Compound, Space group, Theory, PDOS(E_F) of titanium 3d orbitals per eV per atom of Ti, PDOS(E_F) of rhodium 4d orbitals per eV per atom of Rh, PDOS(E_F) of germanium 4s orbitals per eV per atom of Ge, PDOS(E_F) of germanium 4p orbitals per eV per atom of Ge
TiRhGe, Ima2, DFT (r2SCAN), 1.04, 0.66, 0.025, 0.17